GeBi2Te4 [R-3m]
functional: LDA
remark: doubtful: it includes the strain energy of another functional's geometry
formation energy: -0.16 eV per atom
observed: formation enthalpy = -114 kJ/mol

Ga2TeSe [R3m], sheet, 1 layer
functional: revPBE+D3(BJ)
remark: doubtful
ionization energy: 4.97 eV

PdNiSi2 [Pmm2], (110) surface, 6.8 Å film
functional: r2SCAN
work function: 4.82 eV

ZrMo2 [#141], substitutional Hf impurity at the Zr site (Hf_Zr), -0.8% (001) epitaxial strain, dopant fraction 1/8
functional: PBEsol
density of states within about 0.4 eV of the Fermi level: 0.617 states/eV per atom

Fe3Al [#225], (110) slab, t_film = 4.1 Å
functional: LDA
work function: 4.90 eV

B2 PdCu [Pm-3m], neutral Cu vacancy, 32-atom cell
functional: r2SCAN
mean outward shift of the defect site's first shell of neighbours: -0.054 Å
largest shift of a host atom: 0.054 Å

CaMnSi [#129], neutral Ca-site vacancy (V_Ca), 24-atom cell, chemical potentials of the pure elements
functional: PET-OMat-S (machine-learned potential)
remark: doubtful: it relaxed to a cell whose proportions differ from the given one's by over 8%
formation energy: 2.06 eV

4H-Ge [P63/mmc], (0001) surface, 13.3 Å film, hydrogen-capped
functional: PBE
electron affinity: 4.28 eV

NaNbO2 [P63/mmc], (11-20) surface, 6.0 Å film
functional: SevenNet-0 (machine-learned potential)
surface energy: 1.39 J/m²

InAlN2 [Pm]
functional: PBE
mean distance from Al to its 4 nearest neighbours: 1.959 Å

Y7TiN8 [#8], well-separated dopants
functional: r2SCAN
shortest distance between the two Ti atoms: 4.879 Å

CuAl3 [C2/m], (010) surface, 9.8 Å film
functional: LDA
computed band gap: 0.00 eV

alpha-LaC2, (110) slab, t_film = 5.6 Å
functional: PBE
surface energy: 0.56 J/m²

CaLaCd2 [Fm-3m], (110) surface, 5.4 Å film
functional: r2SCAN
work function: 3.26 eV

Sc3In2AlN6 [#156], neutral In-site vacancy (V_In) (site 2 of 2), cell size N_atoms = 36
functional: HSE06
computed gap between filled and empty levels: 0.885 eV
net spin moment of the cell: 3 μB
largest spin moment on one atom: 0.618 μB

IrPt [#166], neutral Pt antisite on the Ir site (Pt_Ir), 32-atom host supercell, Ir-rich regime
functional: r2SCAN
remark: doubtful
formation energy: -0.30 eV

LiBiBr4 [#12], ultrathin sheet, thickness 1 layer
functional: PBEsol+D3(BJ)
ionization energy: 6.99 eV

AgSbSeTe [P3m1], Cl substituting for Se, under -2% of biaxial strain in the (0001) plane, 1 in 9
functional: PBE
lattice constant a: 4.151 Å
lattice constant c: 7.211 Å
mean distance from the doped site to its 6 nearest neighbours: 3.132 Å
change in volume per atom: 1.668 %

PbBr2 [#64], ultrathin sheet, thickness 1 layer
functional: HSE06@PBE
electron affinity: 3.95 eV

Al2InB3Sb3As3 [#8]
functional: r²SCAN+rVV10
computed band gap: 0.00 eV

GaSb
functional: MACE-MPA-0 (machine-learned potential)
formation energy: -0.16 eV per atom
observed: formation enthalpy = -41.86 kJ/mol (298 K)

TaZrN, (100)-oriented film, ~8 Å thick, outermost Zr replaced by Hf
functional: AM05
work function: 3.47 eV

ZrCrCN [P3m1], (11-20) surface, 9.1 Å film
functional: LDA
density of states within about 0.2 eV of the Fermi level: 0.747 states/eV per atom
largest spin moment on one atom: 0.000 μB

ScGa2AlO6 [#146], neutral Ga antisite on the Al site (Ga_Al), 40-atom cell, chemical potentials of the pure elements
functional: PBE
formation energy: 2.97 eV

CuPt-type In0.5Ga0.5As, neutral In-site vacancy (V_In), cell size N_atoms = 28
functional: r2SCAN
remark: doubtful
net spin moment of the cell: 0.476 μB
largest spin moment on one atom: 0.117 μB

ordered SnS0.5Se1.5 [#11], ultrathin sheet, number of layers: 3
functional: PET-OMAD-S+D3(BJ) (machine-learned potential)
cleavage energy: 0.61 J/m²

HfO2 [Pca21], (100) surface, 5.3 Å film
functional: PBE
ionization energy: 7.24 eV

FeSi [#194], (10-10) slab, t_film = 4.8 Å
functional: PBE
mean distance to the nearest neighbour: 2.309 Å
distance between the film's outermost nuclei: 3.712 Å
shortest distance between two atoms: 2.300 Å

ordered Hg0.5Zn0.5S [#186], neutral S-site vacancy (V_S) (next to 1 Hg and 3 Zn), cell size N_atoms = 32
functional: PBEsol
mean outward shift of the defect site's first shell of neighbours: -0.155 Å
largest shift of a host atom: 1.527 Å

Sn3PbSe4 [#221]
functional: PBEsol
energy of mixing from PbSe and SnSe in the Fm-3m structure: 5.819 meV/atom

CdO [F-43m], (110) surface, 7.2 Å film
functional: SevenNet-l3i5 (machine-learned potential)
surface energy: 0.71 J/m²
observed: CdO (Fm-3m): mean surface energy = 0.5 J/m² (rough surface enthalpy from heat of dissolution of powder, heat of solution calorimetry)

ordered In0.5Ga0.5As0.5P0.5 [#26], (010) slab, t_film = 21.5 Å
functional: PW91
remark: doubtful: it includes the strain energy of another functional's geometry
surface energy: 0.48 J/m²